Computed values

optB88-vdW predicts that BN in P-6m2 (-1.5% biaxial strain in the (0001) plane) has a strain energy E_s of 14.30 meV per atom and an average in-plane stress (σ_xx + σ_yy)/2 (tensile > 0) of -17.42 GPa.
DFT-LDA predicts that TiCu2Ga in Fm-3m has a cell volume per atom of 12.7 Å^3/atom.